DFT results

| formula | symmetry | method | magnetic moment [μ_B/atom] |
|---|---|---|---|
| Ce1 Li2 O4 V1 | I-4m2 | r2SCAN+U | 0.00 |
| Co1 Fe5 | P-3m1 | r2SCAN | 2.50 |
| Au1 Mg1 O6 Se2 | C2/m | r2SCAN | 0.00 |
| Ag2 Br8 Mn1 Pb1 | P2/m | r2SCAN+U+rVV10 | 0.27 |
| Ge1 Rh2 V1 | Pmmn | r2SCAN | 0.00 |
| Li2CrTiSe4 | P2/m | r2SCAN | 0.50 |
| Cl6 Cr1 Np1 | C2/m | r2SCAN+U+rVV10 | 0.88 |
| Cs2 S1 Se2 V1 | C2/m | r2SCAN+rVV10 | 0.00 |
| Co1 Pt9 Rh2 | P4/mmm | r2SCAN | 0.00 |
| Ag1 Co1 F6 Zn1 | Cc | r2SCAN+U | 0.00 |
| Mn1 Ru2 Si1 | P4/mmm | r2SCAN | 0.76 |
| Cr3 Fe1 V4 | P4/mmm | r2SCAN | 0.18 |
| O3 Os1 Rb1 | P63/mmc | r2SCAN | 0.00 |
| O6 Pu1 Ra2 U1 | Fm-3m | r2SCAN+U | 0.00 |
| Mg1 Nb4 Ru5 | P4/mmm | r2SCAN | 0.08 |
| Al11 Ti4 V9 | Cmmm | r2SCAN | 0.00 |
| Li3Cr2PaSe6 | C2/m | r2SCAN | 0.67 |
| Cl9 Cu2 K3 Np1 | C2/m | r2SCAN+rVV10 | 0.00 |
| Cs2NiIrO6 | P-3m1 | r2SCAN+U | 0.00 |
| Nb4 Ti1 | Fmmm | r2SCAN | 0.00 |
| F9 Mn1 Rb3 Zn2 | P-3m1 | r2SCAN+U | 0.00 |
| Al1 Zn3 Zr2 | P63/mmc | r2SCAN | 0.00 |
| Ag1 Ni4 S8 | F-43m | r2SCAN | 0.05 |
| C14H6CaCuN2O8 | P21/c | r2SCAN+rVV10 | 0.03 |
| Co1 Mg2 Y1 | Cmcm | r2SCAN | 0.00 |
| Cr3 Se5 Tl1 | C2/m | r2SCAN | 0.33 |
| Na2Cu2Si4O11·2H2O | P-1 | r2SCAN | 0.00 |
| Al3 Ir1 Y2 | P63/mmc | r2SCAN | 0.07 |
| Co1 Cu1 O7 P2 | P1 | r2SCAN+U | 0.00 |
| Rh1 Te2 Y6 | Pnma | r2SCAN+rVV10 | 0.02 |
| CsAgUTe3 | Cmcm | r2SCAN+rVV10 | 0.00 |
| ordered Hf2.5Ti0.5Ru2 | P4/mmm | r2SCAN | 0.00 |